At the PBE0@PBE level, the (0001) surface of β-Ge3N4 (P63/m) (7.8 Å film) shows a conduction band minimum below the vacuum level of 4.67 eV.

At the PBE+D3(BJ) level, SbNbS4 (P-6m2) shows an electronic DOS in a window of about ±0.4 eV centered on the Fermi energy of 0.542 states/eV per atom, an arithmetic mean of the Voigt and Reuss shear moduli of 18.65 GPa, a Hill Young's modulus EH of 49.26 GPa, a C11 of 145.2 GPa, a C12 of 45.47 GPa and a C13 of 15.07 GPa.

At the PBE+D3(BJ) level, a neutral vacancy on the Ga sublattice (next to 4 As) in trigonal GaInAsSb (P3m1, No. 156) (32 atoms/cell) (remark: doubtful) shows a total spin moment ms of the cell of 0.283 Bohr magnetons and a maximum atom-resolved spin moment of 0.039 Bohr magnetons.

At the GGA-PBEsol level, tetragonal AlFe6AsN2 (I-42m, No. 121) (remark: doubtful: it includes the strain energy of another functional's geometry) shows a ΔEf of -0.31 eV per atom.